Calculated properties

Crystal & Symmetry & Case & Functional & Remark & Result \\
\hline
amorphous ternary oxide containing gallium and zinc in a mole ratio of 5 to 1 & - & O atom (neighbours Ga at 1.89 Å (which has 4 O), Ga at 1.93 Å (4 O), Ga at 2.07 Å (4 O); 3.15 Å from the defect) at an O vacancy (charge +2; the missing O was bonded to 2 Ga and 2 Zn; nearest metals Ga at 2.2 Å, Ga at 2.4 Å, Zn at 2.5 Å, Zn at 2.8 Å and Ga at 3.4 Å), spectrum broadened by 1 eV, photon energies calibrated using the experimental ZnO peak & r2SCAN with half a core hole & not checked against measurements; a learned potential made the glass & O K-edge absorption cross section at the 1st of 2 peaks 1.20 Mb; O K-edge XAS intensity at the top of peak 2 of 2 (as a cross section) 1.14 Mb \\
diffusion of the pair of substitutional S and a vacancy on Si sites in bulk CoSi2 & - & - & DFT (PBEsol) & the same calculation in r2SCAN missed its lab check & barrier to migration 1.86 eV \\
ruthenium (Ru) & P6$_{3}$/mmc, No. 194 & freestanding 1.17-nm-thick (10-10)-oriented thin film, 10-layer slab, Ru-terminated on both sides with an as-cut outer interlayer spacing of 0.78 Å, ordered H adlayer on the top surface at 8.7 atoms/nm², transport along [1-210] at 300 K & r2SCAN meta-GGA & not checked against measurements; magnetic here, unlike the bulk, perhaps spuriously; functionals differ widely on its moments & ballistic conductance per unit width G/W 18.4 G₀/nm; area-normalized ballistic conductance 1.22 ×10¹⁵ S/m²; (G$_{bal}$/A)/(G$_{bal}$/A)_bulk 0.836; electrical conductivity normalized to the bulk value for the same constant relaxation time 0.635; percentage of ballistic conductance from the spin channel that dominates transport 53 %; fraction of the adsorbate-free film's ballistic conductance along the same lattice direction 0.886 \\
(100)-oriented Si$_{0.5}$Ge$_{0.5}$ with a bare surface (tilted dimers, p(2×2) superstructure) & - & Cl atom (in Cl5Si2; bonded to Si; Cl-Si 2.07 Å; one of 4 alike) of reacted Si2Cl6 (split into Cl5Si2 (on Ge) and Cl (on Si)), coverage 0.82 × 10¹⁴ cm⁻² & r2SCAN on r2SCAN+rVV10 geometries & one random arrangement of the alloy; other products may be lower & ground-state q$_{Bader}$(Cl) -0.75 e; net Bader charge of the core-ionized chlorine atom, core-hole charge included -0.04 e; core-hole-induced increase in the adsorbate's Bader electron count (overestimates CT) 0.30; range (max − min) of Cl 2p3/2 shifts over like atoms in the initial-state approximation 0.20 eV \\
ordered Mg$_{0.25}$Zn$_{0.75}$Se & P-43m, No. 215 & nickel-for-zinc substitution, ordered phase of the alloy & r2SCAN with HSE06 band edges & this method missed its lab check on levels & ZPL energy for hole capture by the -1 charge state 2.04 eV; reorganization energy for hole capture by the q = -1 defect 0.23 eV; avg. phonon energy (h⁺ capture at q = -1) 24 meV; lower bound to the Huang-Rhys S factor for hole capture at a centre in charge state -1 9.5; classical barrier height E$_{b}$ for nonradiative h⁺ capture at q = -1 3.55 eV; 300 K emission peak width (FWHM) for capture of a VBM hole by the -1 charge state 0.27 eV \\
clean (001) face of ZrO$_{2}$ in the monoclinic phase & - & surface Zr atom (bonded to 6 O; 0.9 Å below the adsorbate-free surface's top heavy atom) beside reacted acetylacetone (enol) (split into C5H7O2 (on Zr) and H (on O)), coverage 0.93 × 10¹⁴ cm⁻² & HSE06 ΔSCF on r2SCAN+rVV10 geometries & its lab check passed, but had no case like this; the surface is metastable, as it has a lower form; other products may be lower; less sure for a transition metal in a compound & ΔBE(Zr 3d5/2) vs. the substrate peak -0.07 eV \\
bare β-Si3N4(0001) & - & reaction AlMe2* → AlMe* + Me* (further dissociation; following AlMe3 → AlMe2* + Me*; the grafted Al is bonded to three N and one Si of the surface), periodic cell with a 1.50 nm² cross section & transition-state theory on rev-vdW-DF2//r2SCAN+rVV10 & not checked against measurements; a ligand had already left the adsorbed group, unlike in the equation; a lower path may exist; the starting fragment isn't quite the equation's & log10 of the barrier-crossing rate constant (k in s⁻¹) at 100 °C -2.8; log10 of the barrier-crossing rate constant (k in s⁻¹) at 200 °C 0.4; log10 of the barrier-crossing rate constant (k in s⁻¹) at 300 °C 2.5; log10 of the barrier-crossing rate constant (k in s⁻¹) at 400 °C 3.9 \\
amorphous ternary oxide containing indium and zinc in a mole ratio of 1 to 2 & - & Zn atom (bonded to 4 O; 3.61 Å from the defect) at an O vacancy holding two H (charge +2; as one H on metal and a hydroxyl; the missing O was bonded to 1 In and 3 Zn; nearest metals Zn at 1.9 Å, Zn at 2.0 Å, In at 2.2 Å, Zn at 2.2 Å and Zn at 2.8 Å) & LAK on r2SCAN geometries & such values missed their lab check; a learned potential made the glass & ⁶⁷Zn quadrupole coupling C_Q (eQV_zz/h) 37.1 MHz \\
cubic calcium fluoride & - & rhenium-for-calcium substitution & HSE06 hybrid DFT & spin-orbit coupling matters here, and is left out; less sure for a partly filled d or f shell; a charge may not be stable; the host's gap may be too narrow & transition level ε(0/-) measured from the VBM 7.41 eV; transition level ε(0/-) measured down from the CBM 2.03 eV; transition level ε(-/2-) measured from the VBM 7.64 eV; transition level ε(-/2-) measured down from the CBM 1.80 eV; transition level ε(3-/4-) measured from the VBM 9.42 eV; transition level ε(3-/4-) measured down from the CBM 0.02 eV \\
thermal ALD of Ni2Al3 on Al-terminated Ni2Al3(10-11) from Ni(acac)2, then Al(N(CH3)2)3, then H2 & - & doses: 10 Pa for 2 s then 100 Pa for 10 s then 100 Pa for 10 s, with 5 s purges, acac: acetylacetonate & a mean-field microkinetic model on r2SCAN+rVV10//rev-vdW-DF2 (worse than guessing on published processes) & this model missed its lab check; the precursor already loosens a ligand as it lands; the model has no sink for the precursor's carbon, so any that stays limits growth; saturation is unsure, as dense layers rebuild the surface; no growth of Ni2Al3, with solid C favoured; that may be false, as this functional puts deposition too far uphill & net GPC (Al, 200 °C) 0.00 atoms/nm²; net GPC (Ni, 200 °C) 0.00 atoms/nm²; net GPC (Al, 300 °C) 0.00 atoms/nm²; net GPC (Ni, 300 °C) 0.00 atoms/nm² \\
the gas-phase dissociation ScH(NMe2)2 → Sc(NMe2)2 + H & - & - & PBE0-D3(BJ)//ωB97X-D3(BJ) & not checked against measurements & BDE at 0 K 3.04 eV \\
transition state for gas-phase addition of GeH$_{4}$ to MoO$_{2}$Cl$_{2}$ to form Mo(GeH$_{3}$O)(OH)Cl$_{2}$ & - & on the singlet surface & ωB97X-D3(BJ) & - & magnitude of the imaginary wavenumber 896 cm^-1; Mo–Ge distance for the extra bond between the two reactants 3.48 Å; bond order (Mayer) of the additional Mo···Ge bonding interaction between the reactants 0.29; Mo–H distance for the extra bond between the two reactants 2.34 Å; bond order (Mayer) of the additional Mo···H bonding interaction between the reactants 0.12; Hirshfeld fragment charge (first reactant) -0.11 e \\
amorphous ternary oxide containing gallium and zinc in a mole ratio of 2 to 1 & - & O atom (bonded to 2 Ga and 1 Zn; 3.49 Å from the defect) at an O vacancy (charge +2; the missing O was bonded to 3 Ga; nearest metals Ga at 2.7 Å, Ga at 2.7 Å, Ga at 3.3 Å, Zn at 3.3 Å and Ga at 3.3 Å) & r2SCAN meta-GGA & such values missed their lab check; a learned potential made the glass; the sign means little, as η is near 1 & ¹⁷O quadrupole coupling C_Q (eQV_zz/h) 4.96 MHz; electric field gradient asymmetry parameter 1 \\
transition state for the protolysis reaction TaI$_{5}$ + HN(CH$_{3}$)$_{2}$ → Ta(N(CH$_{3}$)$_{2}$)I4 + HI in the gas phase & - & reaction step 2 of 2 on the singlet potential energy surface & ωB97X-D3(BJ) & - & magnitude of the imaginary wavenumber 690 cm^-1; Hirshfeld fragment charge (first reactant) -0.05 e \\
gas-phase oxidative-addition pathway from Ru(CH$_{2}$CHCHCH$_{2}$)(CO)$_{2}$ + CH$_{3}$CH$_{2}$I to Ru(CH$_{2}$CHCHCH$_{2}$)(C$_{2}$H$_{5}$)I(CO)$_{2}$ & - & - & ωB97X-D3(BJ) & - & activation entropy at 298 K and 1 bar relative to the separated reactants on the singlet surface -191.4 J/(mol K); ΔE$_{ZPE}$ (singlet TS minus separated reactants) 1.1 kJ mol⁻¹ \\
initially bare Rh(100), after adsorbing 0.9 F per nm² & - & reaction 1/2 F2(g) → F(surface), 1.15 nm² cell & RPBE//r2SCAN+rVV10 & r2SCAN+rVV10 missed its lab check & mean differential reaction energy over the range from zero to this coverage -2.50 eV \\